Computed values

- LaAuAl (P63/mmc, No. 194): DFT-PBE DOS near EF (about ±0.2 eV) 0.972 states/eV per atom